Within DFT-r2SCAN, Ru₄VTa₅ in P4/mmm is found to have a ΔEf of -0.35 eV/atom. Within DFT-r2SCAN, Nd4GaSbS9 in Aea2 is found to have a ΔEf of -1.80 eV/atom.